DFT results

| crystal | symmetry | case | functional | remark | surface formation energy [J m⁻²] | measured |
|---|---|---|---|---|---|---|
| C2Si | P3m1 | (11-20) surface, 8.8 Å film | Tersoff (force field) | - | 1.19 | - |
| zinc-blende indium monoantimonide (1 1 0) | F$\bar{4}$3m | film 4.6 angstroms in thickness | rev-vdW-DF2 | doubtful: it includes the strain energy of another functional's geometry | 0.41 | - |
| HfCoNiSi$_{2}$ (1 0 0) | I$\bar{4}$m2 | film 5.5 angstroms in thickness | RPBE | doubtful: it includes the strain energy of another functional's geometry | 2.30 | - |
| rock-salt burnt lime (1 1 0) | - | film 13.3 angstroms in thickness | DFT-PBEsol | doubtful: it includes the strain energy of another functional's geometry | 1.60 | CaO (Fm-3m): mean surface energy = 1.31 J/m² (298 K, surface enthalpy) |
| Ru$_{3}$Pt (1 1 1) | Pm$\bar{3}$m | film 6.6 angstroms in thickness | DFT-PBEsol | - | 2.52 | - |
| Ni$_{2}$AuAg (0 1 0) | C2/m | film 6.9 angstroms in thickness | EAM (force field) | - | 1.33 | - |
| ZrTiSi$_{2}$ (1 0 0) | Pmn2$_{1}$ | film 5.6 angstroms in thickness | DFT-PBEsol | doubtful: it includes the strain energy of another functional's geometry | 2.06 | - |
| fcc palladium (1 1 0) | - | film 5.5 angstroms in thickness | SevenNet-0 (machine-learned potential) | - | 1.46 | Pd (fcc, Fm-3m): mean surface energy = 2.1 J/m² |
| CsNa$_{2}$BO$_{3}$ (1 0 0) | Pmmn | film 11.7 angstroms in thickness | DFT-PBE | - | 0.54 | - |
| HfTaN$_{2}$ (11$\bar{2}$0) | P$\bar{6}$m2 | film 9.0 angstroms in thickness | PET-MAD-S 1.6 (machine-learned potential) | - | 2.76 | - |
| RhAuPb4 | I422 | (100) surface, 14.2 Å film | DFT-PBE | - | 0.37 | - |
| CdSb (cadmium monoantimonide) | Pbca | (0 0 1)-oriented surface, film 12.7 angstroms in thickness | PET-MAD-S 1.6 (machine-learned potential) | - | 0.38 | - |
| MoRuSi | F-43m | (110) surface, 10.2 Å film | DFT-r2SCAN | - | 2.63 | - |
| Li9Bi2Sb | Immm | (001) surface, 21.0 Å film | optB88-vdW | doubtful: it includes the strain energy of another functional's geometry | 0.66 | - |
| CaFe$_{2}$PAs (1 0 0) | I4mm | film 7.8 angstroms in thickness | DFT (LDA) | doubtful: it includes the strain energy of another functional's geometry | 1.99 | - |
| In$_{6}$PSb$_{5}$ (10$\bar{1}$0) | P$\bar{3}$m1 | film 7.3 angstroms in thickness | PET-OMAD-S (machine-learned potential) | - | 0.44 | - |